First-principles data

[GFN1-xTB (tight binding)] SnGe7 [Pmm2]: N(E) within ~0.4 eV of EF = 0.063 states/eV per atom
[DFT-PBEsol] TiW7 [Cmmm], tantalum on the tungsten site (site 1 of 4), Ta doping level: 7.14%: N(E) within ~0.4 eV of EF = 0.598 states/eV per atom
[DFT-PBEsol] PdNi6AgIn4 [Pmm2]: N(E) within ~0.4 eV of EF = 0.752 states/eV per atom
[DFT-PBE] SnGe [R-3m]: N(E) within ~0.4 eV of EF = 0.082 states/eV per atom
[DFT-PBE] La4Sb3 [I-43d]: N(E) within ~0.4 eV of EF = 0.849 states/eV per atom
[PBE+D3(BJ)] WNbS2Se2 [P3m1], bismuth on the niobium site, 1/4 substitution: N(E) within ~0.4 eV of EF = 0.267 states/eV per atom
[DFT-PBEsol] Ag2Cu2Al [I4mm], neutral copper vacancy (8-fold site), simulation box of 25 atoms: N(E) within ~0.4 eV of EF = 0.275 states/eV per atom
[DFT-PBE] Sc2Al [P63/mmc], Ge substituting for Al, 1 in 12 (remark: doubtful): N(E) within ~0.4 eV of EF = 1.081 states/eV per atom
[WC] TiNbC2 [R-3m], N substituting for C, 1 in 14: N(E) within ~0.4 eV of EF = 0.329 states/eV per atom
[DFT-PBE] Mo3CrN4 [P-3m1], In substituting for Cr, 1 in 4: N(E) within ~0.4 eV of EF = 0.498 states/eV per atom, spin polarisation near the Fermi level = 7.94 %
[DFT-PBE] VMoN2 [P63/mmc], cobalt on the vanadium site, 1/8 substitution: N(E) within ~0.4 eV of EF = 0.423 states/eV per atom, spin polarisation near the Fermi level = 3.74 %, total spin magnetic moment of the cell = 3.022 μ_B, largest local spin magnetic moment μ_spin = 1.802 μ_B
[DFT (LDA)] Cr5Te8 [P-3m1], V substituting for Cr (site 2 of 3), 10% V: N(E) within ~0.4 eV of EF = 0.572 states/eV per atom, spin polarisation near the Fermi level = 39.14 %, total spin magnetic moment of the cell = 25.43 μ_B, largest local spin magnetic moment μ_spin = 3.435 μ_B
[r²SCAN+rVV10] Li2MnFeO4 [Pmm2]: N(E) within ~0.4 eV of EF = 0.504 states/eV per atom, spin polarisation near the Fermi level = 14.11 %, largest local spin magnetic moment μ_spin = 3.301 μ_B
[DFT-PBEsol] Sr4HfNb3O12 [P-1]: N(E) within ~0.4 eV of EF = 0.240 states/eV per atom, mixing enthalpy with respect to Pnma SrHfO3 and Pnma SrNbO3 = 17.73 meV/atom
[DFT-PBE] Al3N2P [P3m1], neutral Li interstitial, 24-atom cell: N(E) within ~0.4 eV of EF = 0.126 states/eV per atom
[DFT (LDA)] ZrZn2Ga [P4/mmm], neutral zinc on the zirconium site, simulation box of 32 atoms: N(E) within ~0.4 eV of EF = 0.371 states/eV per atom